{"formula": "MnCoFe6", "sg": "R-3m", "xc": "MACE-MPA-0 (machine-learned potential)", "arithmetic mean of the Voigt and Reuss shear moduli [GPa]": 93.01, "Hill Young's modulus EH [GPa]": 236.7, "stiffness matrix element C11 [GPa]": 323.3, "stiffness matrix element C12 [GPa]": 108.3, "stiffness matrix element C13 [GPa]": 84.61, "stiffness matrix element C33 [GPa]": 359.9}
{"formula": "Ag2PbSnS4", "sg": "C2/m", "xc": "DFT-r2SCAN", "volume per atom [A^3/atom]": 21.1}